crystal & case & method & remark & result \\
\hline
amorphous phase of In-Ga-Zn-O with 1:2:1 cation stoichiometry & Ga atom (bonded to 4 O; 3.77 Å from the defect) at an O vacancy (charge +2; the missing O was bonded to 2 Ga and 1 Zn; nearest metals Zn at 2.2 Å, Ga at 2.3 Å, Ga at 2.3 Å, Ga at 3.0 Å and Ga at 3.2 Å) & LAK on r2SCAN geometries & such values missed their lab check; a learned potential made the glass; the sign means little, as η is near 1 & quadrupole coupling C_Q of ⁷¹Ga 7.3 MHz \\
amorphous InGaZnO4 (cooled at 3 K/ps) & Ga atom (bonded to 5 O; to 4 O without the defect; 2.34 Å from the defect) at interstitial H (charge +1; as a hydroxyl; nearest metals Ga at 2.3 Å, Ga at 2.7 Å, In at 2.8 Å, Zn at 2.9 Å and In at 3.0 Å) & HSE06 on r2SCAN geometries & such values missed their lab check; a learned potential made the glass; includes a lasting rearrangement of the glass & quadrupole coupling C_Q of ⁷¹Ga -17.1 MHz \\
amorphous phase of In-Ga-Zn-O with 1:3:2 cation stoichiometry & Ga atom (bonded to 5 O; 3.63 Å from the defect) at an O vacancy holding one H (charge -1; as H on metal; the missing O was bonded to 1 In, 1 Ga and 1 Zn; nearest metals Zn at 1.5 Å, Ga at 1.6 Å, In at 2.4 Å, Ga at 3.1 Å and Zn at 3.3 Å) & LAK on r2SCAN geometries & such values missed their lab check; a learned potential made the glass; the structure isn't a minimum in HSE06; metals trap two of the electrons, and in HSE06 such forms are almost never as stable as charge +1 & quadrupole coupling C_Q of ⁷¹Ga -23.4 MHz \\
amorphous phase of In-Ga-Zn-O with 1:3:6 cation stoichiometry & Ga atom (neighbours O at 1.87, 1.94 and 1.94 Å; H at 1.59 Å; nearest metal Zn at 2.81 Å; 1.59 Å from the defect) at interstitial H (charge -1; as H on metal; nearest metals Ga at 1.6 Å, Ga at 2.3 Å, Zn at 2.6 Å, Zn at 3.1 Å and Zn at 3.3 Å) & HSE06 on r2SCAN geometries & such values missed their lab check; a learned potential made the glass; usually not the lowest form at this charge & quadrupole coupling C_Q of ⁷¹Ga 22.4 MHz; field-gradient asymmetry η 0.14 \\